crystal, space group, system, method, remark, result
4H-silicon carbide, No. 186, "Fe_{Si}, polytype 4H, site Si_h, q = +1, unpaired electrons: 1, N_def = 1E20 cm^-3, carrier scattering excluded, direction-averaged", r2SCAN + T-matrix and Boltzmann transport, this method missed its lab check on dopants that give free carriers; leaves out scattering by the defect's spin or reorientation, lattice thermal conductivity at room temperature with defect scattering from the mass difference only 283 W m-1 K-1
AlN (aluminum nitride), -, "O_{N}, +1 charge state, 1 × 10²⁰ defects per cm³, excluding scattering by free carriers, isotropic average", PBEsol (partly with r2SCAN force constants) + T-matrix and Boltzmann transport, the same calculation in r2SCAN missed its lab check on dopants that give free carriers; the defect's scattering is probably a little low, κ_lat at room temperature with the defect modeled as a pure force-constant perturbation 273 W m-1 K-1
GaN (gallium(III) nitride), -, "H_{N}, direction-averaged, neutral vacancy-interstitial-type complex with hydrogen off-center, concentration 1x10^20 cm^-3", HSE06 (partly with r2SCAN force constants) + T-matrix and Boltzmann transport, "the same calculation in r2SCAN missed its lab check; from a small supercell, whose images affect the defect strongly", lattice thermal conductivity at room temperature with defect scattering from the mass difference only 234 W m-1 K-1; κ_lat at room temperature with the defect modeled as a pure force-constant perturbation 78.3 W m-1 K-1
cubic C (carbon), No. 227, "O_{C}, N_defect = 1e20 cm^-3, charge state +2, free-carrier scattering omitted", r2SCAN + T-matrix and Boltzmann transport, this method missed its lab check on dopants that give free carriers, lattice thermal conductivity at room temperature with defect scattering from the mass difference only 1990 W m-1 K-1; κ_lat at room temperature with the defect modeled as a pure force-constant perturbation 830 W m-1 K-1
rhombohedral ZnInGaO4 (indium gallium zinc oxide), No. 160, "F_{i}, ordered approximant, 1e20 defects/cc, each with charge -1, excl. free-carrier scattering, directional avg.", r2SCAN + T-matrix and Boltzmann transport, "this method missed its lab check on dopants that give free carriers; the defect's scattering is probably a little low; the real, disordered material conducts heat much less well", κ_lat at room temperature with defect-induced IFC changes alone (defect mass set to zero) 21.7 W m-1 K-1
monoclinic hafnia, No. 14, "Si_{Hf}, -2 charge state, 1 × 10²⁰ defects per cm³, excluding scattering by free carriers, isotropic average", PBEsol (partly with r2SCAN force constants) + T-matrix and Boltzmann transport, the same calculation in r2SCAN missed its lab check on dopants that give free carriers; the host's anharmonic force constants fit less well than usual, lattice thermal conductivity at room temperature with defect scattering from the mass difference only 12.3 W m-1 K-1
β-gallium(III) oxide, -, "Cu_{i}, defect charge +1, excluding free-carrier scattering, n_def = 1×10²⁰ cm⁻³, cell with b < c < a", PBEsol (partly with r2SCAN force constants) + T-matrix and Boltzmann transport, the same calculation in r2SCAN missed its lab check on dopants that give free carriers; the defect's scattering is probably a little low, "lattice thermal conductivity κ_lat in the [100] direction at room temperature 10.8 W m-1 K-1; κ_ph (∥ b, T = 300 K) 17.5 W m-1 K-1; lattice contribution to the thermal conductivity normal to both the a and b axes at room temperature 14.2 W m-1 K-1"
α-aluminum oxide, No. 167, "Fe_{Al}, neutral charge state, spin moment 5 μ_B, defect density 1×10²⁰ cm⁻³, orientationally averaged", PBEsol (partly with r2SCAN force constants) + T-matrix and Boltzmann transport, the same calculation in r2SCAN missed its lab check; leaves out scattering by the defect's spin or reorientation, phonon thermal conductivity at room temperature with mean free paths limited to 20 nm by boundary scattering 11.5 W m-1 K-1; phonon thermal conductivity at room temperature with mean free paths limited to 100 nm by boundary scattering 18.3 W m-1 K-1; phonon thermal conductivity at room temperature with mean free paths limited to 1000 nm by boundary scattering 26.7 W m-1 K-1
MgO, Fm-3m, "Ni on Mg's site, charge +2, no free-carrier scattering, 1e20 defects/cm³", r2SCAN + T-matrix and Boltzmann transport, this method missed its lab check on dopants that give free carriers; the defect's scattering is probably a little low, κ_lat at room temperature with the defect modeled as a pure force-constant perturbation 45.4 W m-1 K-1
diamond cubic Si, Fd-3m, "Sn on Si's site, neutral, 1e20 defects/cm³", r2SCAN + T-matrix and Boltzmann transport, this method missed its lab check, lattice thermal conductivity at room temperature with defect scattering from the mass difference only 76.5 W m-1 K-1; κ_lat at room temperature with the defect modeled as a pure force-constant perturbation 146 W m-1 K-1